First-principles data

formula  symmetry  system  theory  remark  result  experiment
rhombohedral CdZn6Te7  R3m  -  DFT-HSE06  -  calculated width of the largest electronic gap close to EF 2.013 eV; calculated ε(lowest unoccupied) − ε(highest occupied) 2.013 eV  -
monoclinic In2Ga2PAs3  Pm  -  B1WC  -  calculated width of the largest electronic gap close to EF 0.847 eV; calculated ε(lowest unoccupied) − ε(highest occupied) 0.847 eV  -
triclinic In5Ga3Se7S  P1  -  MS-B86bl  -  calculated width of the largest electronic gap close to EF 0.851 eV; calculated ε(lowest unoccupied) − ε(highest occupied) 0.851 eV  -
tetragonal HfZrO4 (HZO)  I41md  neutral vacant hafnium site, supercell size: 24 atoms  optB86b-vdW  doubtful: the moment doesn't fit the electron count, so bands are partly filled on this k-mesh  calculated width of the largest electronic gap close to EF 3.137 eV; calculated ε(lowest unoccupied) − ε(highest occupied) 0.000 eV  -
monoclinic Sr2AuBiO6  C2/m  neutral bismuth interstitial, supercell size: 50 atoms  DSH  doubtful  calculated width of the largest electronic gap close to EF 1.779 eV  -
tetragonal Ti2GeO6  P42/mnm  -  DFT-HSE06  -  calculated width of the largest electronic gap close to EF 3.016 eV; calculated ε(lowest unoccupied) − ε(highest occupied) 3.016 eV  -
trigonal BaSrAg2Sb2  P-3m1  -  DFT-HSE06  -  calculated width of the largest electronic gap close to EF 0.495 eV; calculated ε(lowest unoccupied) − ε(highest occupied) 0.495 eV  -
monoclinic arsenic telluride  -  substitutional vanadium impurity at the tellurium site (site 3 of 3), 1/18 substitution  HSE06+D3(BJ)  doubtful  calculated width of the largest electronic gap close to EF 0.412 eV  undoped As2Te3 (monoclinic, C2/m): band gap = 1.0 eV (0 K)